Compound, Symmetry, Case, Method, Remark, Result
W2MoSi6, I4/mmm, "(110) surface, 9.1 Å film", GGA-PBEsol, -, density of states within about 0.2 eV of the Fermi energy 0.457 states/eV per atom
(11-20)-oriented Nb2SC MAX phase surface, -, d_slab = 8.2 Å, GGA-PBEsol, -, density of states within about 0.2 eV of the Fermi energy 0.536 states/eV per atom
orthorhombic HfZrN, "Pmn2_1, no. 31", -, r²SCAN, -, density of states within about 0.2 eV of the Fermi energy 0.400 states/eV per atom
PtGe2, -, "(100) slab, roughly 12 Å in thickness, outermost Ge sites occupied by Pb", DFT-LDA, -, density of states within about 0.2 eV of the Fermi energy 0.530 states/eV per atom
PdNi, P-6m2, -, GGA-PBE, -, density of states within about 0.2 eV of the Fermi energy 2.026 states/eV per atom; mean Fermi speed 1.961 10⁵ m/s; spin polarization near the Fermi level -84.04 %; largest local spin magnetic moment μ_spin 0.906 μ_B; isotropic shear modulus μ (Hill approximation) 50.43 GPa; VRH-averaged elastic modulus E 137.8 GPa
(11-20)-oriented rhombohedral NiPt surface, "R-3m, no. 166", d_slab = 6.7 Å, DFT-LDA, -, density of states within about 0.2 eV of the Fermi energy 1.778 states/eV per atom; spin polarization near the Fermi level -44.84 %; largest local spin magnetic moment μ_spin 0.767 μ_B
(001)-oriented MnP-type PdGe surface, -, d_slab = 6.3 Å, DFT-LDA, -, density of states within about 0.2 eV of the Fermi energy 0.520 states/eV per atom
CaSi2, -, "(11-20) slab, roughly 8 Å in thickness, outermost Ca sites occupied by Cd", GGA-PBE, doubtful, density of states within about 0.2 eV of the Fermi energy 0.250 states/eV per atom
TiNbSi4, F222, "(110) surface, 4.1 Å film", r²SCAN, doubtful, density of states within about 0.2 eV of the Fermi energy 0.520 states/eV per atom
(11-20)-oriented trigonal ordered Ge0.5SiSn0.5C surface, "P3m1, no. 156", d_slab = 5.2 Å, GGA-PBE, -, density of states within about 0.2 eV of the Fermi energy 0.313 states/eV per atom
monoclinic CdIn2, "C2/m, no. 12", -, GGA-PBE, doubtful, density of states within about 0.2 eV of the Fermi energy 0.475 states/eV per atom; mean Fermi speed 11.35 10⁵ m/s
(110)-oriented B2 TiFe surface, -, d_slab = 10.3 Å, r²SCAN, doubtful, density of states within about 0.2 eV of the Fermi energy 0.673 states/eV per atom
(11-20)-oriented rhombohedral TaNbCN surface, "R3m, no. 160", d_slab = 6.3 Å, GGA-PBE, -, density of states within about 0.2 eV of the Fermi energy 0.563 states/eV per atom
vulcanite CuTe, "Pmmn, no. 59", "atomically thin sheet, 2 layers thick", r2SCAN+D3(BJ), -, density of states within about 0.2 eV of the Fermi energy 0.351 states/eV per atom
L12 AuCu3, -, -, DFT-LDA, -, density of states within about 0.2 eV of the Fermi energy 0.265 states/eV per atom
(100)-oriented orthorhombic ordered NbAs0.5P0.5 surface, "Imm2, no. 44", d_slab = 5.0 Å, DFT-LDA, -, density of states within about 0.2 eV of the Fermi energy 0.802 states/eV per atom
(010)-oriented orthorhombic Hf3ZrCN surface, "Amm2, no. 38", d_slab = 7.5 Å, GGA-PBEsol, -, density of states within about 0.2 eV of the Fermi energy 0.821 states/eV per atom
hcp Pt, -, -, GGA-PBE, -, density of states within about 0.2 eV of the Fermi energy 1.967 states/eV per atom; mean Fermi speed 3.613 10⁵ m/s
(010)-oriented orthorhombic HfZr2Ni3Al3 surface, "Amm2, no. 38", d_slab = 17.7 Å, GGA-PBEsol, -, density of states within about 0.2 eV of the Fermi energy 0.582 states/eV per atom
(100)-oriented orthorhombic ordered PtGe0.5Si0.5 surface, "Pmma, no. 51", d_slab = 7.4 Å, r2SCAN+rVV10, -, density of states within about 0.2 eV of the Fermi energy 0.235 states/eV per atom
AgCuSn, I4/mmm, "(001) surface, 19.2 Å film", GGA-PBEsol, -, density of states within about 0.2 eV of the Fermi energy 0.322 states/eV per atom
Si3C, -, "(11-20) slab, approximately 8 Å thick", DFT-LDA, -, density of states within about 0.2 eV of the Fermi energy 0.294 states/eV per atom
rock-salt InP, -, -, GGA-PBE, -, density of states within about 0.2 eV of the Fermi energy 0.561 states/eV per atom; mean Fermi speed 7.030 10⁵ m/s
monoclinic TiPtSTe3, "Pm, no. 6", -, DFT-LDA, doubtful, density of states within about 0.2 eV of the Fermi energy 0.220 states/eV per atom